- gas-phase dissociative ionization e⁻ + Si(OMe)3(dmp) → Si(OMe)2(dmp) + OCH3⁺ (rearranged) + 2 e⁻, dmp: 3-dimethylaminopropyl: PBE0-D3(BJ)//ωB97X-D3(BJ) (remark: not checked against measurements) thermodynamic threshold energy at 0 K 12.14 eV
- gas-phase dissociative ionization e⁻ + Ti(NHMe)(NMe2)3 → Ti(NHMe)(NMe2)2 + NMe2⁺ (rearranged) + 2 e⁻: ωB97M-V//ωB97X-D3(BJ) (remark: not checked against measurements) thermodynamic threshold energy at 0 K 8.97 eV
- gas-phase dissociative ionization e⁻ + MnCp(CO)(CNMe) → Mn(CO)(CNMe) + Cp⁺ + 2 e⁻, CNMe: methyl isocyanide: PBE0-D3(BJ)//ωB97X-D3(BJ) (remark: not checked against measurements; a ground state's spin is unsure) thermodynamic threshold energy at 0 K 11.58 eV
- the gas-phase dissociative ionization e⁻ + SbCl2(OSiMe3) → SbCl(OSiMe3)⁺ + Cl + 2 e⁻: ωB97M-V//ωB97X-D3(BJ) (remark: not checked against measurements) thermodynamic threshold energy at 0 K 10.97 eV
- gas-phase dissociative electron attachment e⁻ + YCp2Br → YCpBr + Cp⁻: r2SCAN-D4//ωB97X-D3(BJ) (remark: not checked against measurements) thermodynamic threshold energy at 0 K 2.71 eV
- the gas-phase dissociative ionization e⁻ + ZrCpBr2 → ZrCpBr + Br⁺ + 2 e⁻: CCSD(T)//ωB97X-D3(BJ) (remark: not checked against measurements) thermodynamic threshold energy at 0 K 16.15 eV
- the gas-phase dissociative electron attachment e⁻ + ScCl2(NiPr2) → ScCl2 + NiPr2⁻: PBE0-D3(BJ)//ωB97X-D3(BJ) (remark: not checked against measurements) thermodynamic threshold energy at 0 K 3.37 eV
- the gas-phase ion-pair formation e⁻ + Pt(OH)(hfac) → Pt(hfac)⁺ + OH⁻ + e⁻, hfac: hexafluoroacetylacetonato: ωB97M-V//ωB97X-D3(BJ) (remark: not checked against measurements) thermodynamic threshold energy at 0 K 9.89 eV